Calculated properties

crystal & symmetry & functional & result \\
\hline
Ca-Zn compound CaZn & Cmcm & r²SCAN & r2SCAN resistivity of a square wire of width 8 nm at 300 K 17.0 μΩ cm \\
Ho-Ga compound HoGa$_2$ & P6/mmm & r²SCAN & r2SCAN resistivity of a square wire of width 8 nm at 300 K 39.2 μΩ cm \\
lanthanum ruthenium germanide LaRu$_2$Ge$_2$ & I4/mmm & r²SCAN & r2SCAN resistivity of a square wire of width 8 nm at 300 K 21.4 μΩ cm \\
L12 Al$_3$Sc & - & r²SCAN & r2SCAN resistivity of a square wire of width 8 nm at 300 K 26.3 μΩ cm; electron thermal conductivity k$_e$ at T = 300 K 116 W/mK \\
MgPt5Se & P4/mmm & r²SCAN & r2SCAN resistivity of a square wire of width 8 nm at 300 K 43.6 μΩ cm \\
Ti4In2CN & P-3m1 & r²SCAN & r2SCAN resistivity of a square wire of width 8 nm at 300 K 34.7 μΩ cm \\
TiP-type ZrAs & P6$_3$/mmc & r²SCAN & r2SCAN resistivity of a square wire of width 8 nm at 300 K 55.4 μΩ cm \\
thorium beryllium silicide ThBeSi & P$\bar{6}$m2 & r²SCAN & r2SCAN resistivity of a square wire of width 8 nm at 300 K 45.8 μΩ cm \\
Ti-Mo-Tc compound TiMoTc$_2$ & Fm$\bar{3}$m & r²SCAN & r2SCAN resistivity of a square wire of width 8 nm at 300 K 32.8 μΩ cm \\
SrIrN & P42/mmc & r²SCAN & r2SCAN resistivity of a square wire of width 8 nm at 300 K 5.4 μΩ cm \\
yttrium scandium antimonide YScSb$_2$ & P4/mmm & r²SCAN & r2SCAN resistivity of a square wire of width 8 nm at 300 K 70.5 μΩ cm \\
magnesium zirconium nitride Mg$_3$ZrN$_2$ & P$\bar{3}$m1 & r²SCAN & r2SCAN resistivity of a square wire of width 8 nm at 300 K 19.2 μΩ cm \\
Th$_4$Si$_3$As & Pm$\bar{3}$m & r²SCAN & r2SCAN resistivity of a square wire of width 8 nm at 300 K 51.8 μΩ cm \\
hafnium tin boride Hf$_2$SnB$_3$ & P$\bar{6}$m2 & r²SCAN & r2SCAN resistivity of a square wire of width 8 nm at 300 K 25.8 μΩ cm \\
TiAl2Ge & I4/mmm & r²SCAN & r2SCAN resistivity of a square wire of width 8 nm at 300 K 45.1 μΩ cm \\
IrCePN & P4/nmm & r²SCAN & r2SCAN resistivity of a square wire of width 8 nm at 300 K 49.1 μΩ cm \\